First-principles data

rhombohedral Ba<sub>4</sub>As<sub>2</sub>HBr (R-3m, No. 166) / GGA-PBEsol / calculated band gap 1.2 eV
h-BN-type MgO, -0.75% (11-20) biaxial strain / mBJ / calculated band gap 5.8 eV [experimental value: unstrained MgO (Fm-3m): band gap 7.7 eV (direct, optical)]
tetragonal CaKSb (P4/nmm, No. 129) / TASK / calculated band gap 2.9 eV
monoclinic Ga<sub>2</sub>Sc<sub>2</sub>InYN<sub>6</sub> (Cm, No. 8) / RS-DDH / calculated band gap 2.7 eV
orthorhombic W<sub>2</sub>TaHfC<sub>4</sub> (Cmmm, No. 65), lattice fixed to that of HfTaNb<sub>2</sub>C<sub>4</sub> / GGA-PBEsol / calculated band gap 0.0 eV
TiSn3Se8 (P2/m), +1.2% uniaxial strain along [100] / HSE06+D3(BJ) / calculated band gap 0.0 eV
trigonal Sr<sub>3</sub>As<sub>2</sub> (P-3m1, No. 164), lattice fixed to that of Sr<sub>3</sub>P<sub>2</sub> / HSE06 / calculated band gap 1.0 eV
monoclinic CaC<sub>2</sub>N<sub>2</sub>Se<sub>2</sub> (C2/c, No. 15) / DD-RSH-CAM / calculated band gap 5.2 eV
hexagonal LaFrO<sub>2</sub> (P6<sub>3</sub>/mmc, No. 194), lattice fixed to that of FrYO<sub>2</sub> / GGA-PBEsol / calculated band gap 2.6 eV
orthorhombic Mo<sub>2</sub>Ta<sub>2</sub>CN<sub>3</sub> (Pmm2, No. 25) / SCAN / calculated band gap 0.0 eV
orthorhombic CN (Pnnm, No. 58) / HSE06 / calculated band gap 5.2 eV
rhombohedral CaNa<sub>2</sub>GeCl<sub>6</sub> (R3, No. 146), 0.5 GPa / HSEsol / calculated band gap 5.0 eV
tetragonal CdSe (P4<sub>2</sub>/mnm, No. 136) / HSE06 / calculated band gap 1.7 eV [experimental value: CdSe (P63mc): band gap 1.74 eV (300 K)]
HfZrTiSe4S2 (Cm) / rVV10 (remark: doubtful: the gap is so narrow that the bands may be crossed or inverted) / calculated band gap 0.1 eV
rhombohedral Sn<sub>3</sub>ZrS<sub>8</sub> (R-3m, No. 166), lattice fixed to that of ZrSn<sub>3</sub>Se<sub>8</sub> / MS-B86bl / calculated band gap 0.8 eV
orthorhombic Co<sub>2</sub>N (Pnnm, No. 58), +2.4% (001) biaxial strain / LDA / calculated band gap 0.0 eV
V3Mo3Pd2 (R32) / LDA / calculated band gap 0.0 eV
tetragonal Ni<sub>2</sub>VTiSi<sub>4</sub> (P4/mmm, No. 123) / TASK / calculated band gap 0.0 eV
tetragonal AlB<sub>2</sub>N<sub>3</sub> (I-4m2, No. 119), +0.5% (001) biaxial strain / HSE06 / calculated band gap 4.6 eV
monoclinic HgCd<sub>3</sub>SSe<sub>2</sub>Te (Cm, No. 8) / HSE06 / calculated band gap 1.1 eV
cubic HfCa<sub>6</sub>S<sub>8</sub> (Fm-3m, No. 225) / HSE06 / calculated band gap 3.3 eV
monoclinic SiO<sub>2</sub> (C2, No. 5), -0.75% [100] uniaxial strain / EV93 / calculated band gap 5.8 eV [experimental value: unstrained SiO2 (amorphous, fused silica): band gap 8.7 eV]
orthorhombic Ni<sub>2</sub>W (Immm, No. 71), lattice fixed to that of WPt<sub>2</sub> / WC / calculated band gap 0.0 eV
orthorhombic RhIr<sub>2</sub>W (Cmcm, No. 63) / r²SCAN / calculated band gap 0.0 eV